Q: What does r²SCAN+rVV10 give for tetragonal (P42/nmc) Hf0.5Zr0.5O2 with Sr on 3.12% of the cation sites and compensating vacancies on 1.56% of the O sites (clamped to the polar phase's (001) plane at -3% biaxial strain, in its own lowest orientation, one quasi-random Zr16Hf15SrO63 cell)?
A: The effective number of nearest neighbors of Sr is 6.8, the mean interatomic distance from Sr to its bonded neighbors is 2.422 Å, the effective number of nearest neighbors of Hf is 6.5, the mean interatomic distance from Hf to its bonded neighbors is 2.114 Å, the effective number of nearest neighbors of Zr is 6.5 and the mean interatomic distance from Zr to its bonded neighbors is 2.132 Å.

Task: estimate the r²SCAN+rVV10 result for Sr-doped monoclinic HfO₂ (P21/c) with Sr on 3.12% of cation sites and charge-compensating vacancies on 1.56% of O sites (+3% biaxial strain relative to the polar phase's (001) plane, lowest-energy orientation for this phase, one Hf₃₁SrO₆₃ SQS cell).
Answer: effective number of nearest neighbors of Sr 5.7, mean interatomic distance from Sr to its bonded neighbors 2.392 Å, effective number of nearest neighbors of Hf 6.5, mean interatomic distance from Hf to its bonded neighbors 2.127 Å, effective number of nearest neighbors of O 3.4 and mean interatomic distance from O to its bonded neighbors 2.132 Å

Task: estimate the r²SCAN+rVV10 result for ZrO₂:Sr (Pca2₁, 6.25% cation-site substitution, 3.12% of O sites vacant for charge balance) ((111) layer biaxially strained by 0%, one Zr₃₀Sr₂O₆₂ quasirandom cell, no configurational averaging).
Answer: effective number of nearest neighbors of Sr 6.2, mean interatomic distance from Sr to its bonded neighbors 2.456 Å, effective number of nearest neighbors of Zr 6.5, mean interatomic distance from Zr to its bonded neighbors 2.139 Å, effective number of nearest neighbors of O 3.3 and mean interatomic distance from O to its bonded neighbors 2.142 Å

Task: estimate the r²SCAN+rVV10 result for tetragonal (P42/nmc) ZrO2 with Sr on 3.12% of the cation sites and compensating vacancies on 1.56% of the O sites (clamped to the polar phase's (111) plane at -3% biaxial strain, in its own lowest orientation, one quasi-random Zr31SrO63 cell) (remark: the tetragonal cell is distorted, and is tetragonal only on average).
Answer: effective number of nearest neighbors of Sr 6.8, mean interatomic distance from Sr to its bonded neighbors 2.448 Å, effective number of nearest neighbors of Zr 6.4, mean interatomic distance from Zr to its bonded neighbors 2.134 Å, effective number of nearest neighbors of O 3.2 and mean interatomic distance from O to its bonded neighbors 2.139 Å

Q: What does r²SCAN+rVV10 give for Ba-doped SrTiO₃ perovskite (3 Ba replacing Sr per 4 f.u.) (lowest arrangement found, (001) film at -2% biaxial strain, space group P4mm) (remark: not checked against measurements; for one orientation of the dopants)?
A: The effective number of neighbours coordinating strontium is 11.6, the largest deviation of Sr from its ideal lattice site is 0.16 Å, the ⟨Ti–X⟩ bond length is 1.938 Å, the d_min of Ti bonds is 1.824 Å, the effective number of neighbours coordinating titanium is 5.3 and the largest deviation of Ti from its ideal lattice site is 0.21 Å.

Q: What does r²SCAN+rVV10 give for Ba-doped SrHfO₃ perovskite (6 Ba replacing Sr per 8 f.u.) (SQS, no configurational averaging, zero stress, space group: P2/m) (remark: not checked against measurements; its symmetry isn't settled)?
A: The effective number of neighbours coordinating strontium is 11.3, the largest deviation of Sr from its ideal lattice site is 0.01 Å, the ⟨Hf–X⟩ bond length is 2.079 Å, the d_min of Hf bonds is 2.065 Å, the effective number of neighbours coordinating hafnium is 6 and the largest deviation of Hf from its ideal lattice site is 0.02 Å.

Task: estimate the r²SCAN+rVV10 result for monoclinic (P21/c) Hf0.25Zr0.75O2 with Sr on 3.12% of the cation sites and compensating vacancies on 1.56% of the O sites (stress-free, one quasi-random Zr24Hf7SrO63 cell).
Answer: effective number of nearest neighbors of Sr 5.7, mean interatomic distance from Sr to its bonded neighbors 2.397 Å, effective number of nearest neighbors of Zr 6.6, mean interatomic distance from Zr to its bonded neighbors 2.138 Å, effective number of nearest neighbors of Hf 6.7 and mean interatomic distance from Hf to its bonded neighbors 2.130 Å

Q: What does r²SCAN+rVV10 give for Ba-doped SrTiO₃ perovskite (3 Ba replacing Sr per 4 f.u.) (lowest arrangement found, (001) film clamped to the lattice of SrMoO3, space group Pm) (remark: not checked against measurements; for one orientation of the dopants)?
A: The effective number of neighbours coordinating strontium is 11.8, the largest deviation of Sr from its ideal lattice site is 0.12 Å, the ⟨Ti–X⟩ bond length is 1.955 Å, the d_min of Ti bonds is 1.854 Å, the effective number of neighbours coordinating titanium is 5.4 and the largest deviation of Ti from its ideal lattice site is 0.17 Å.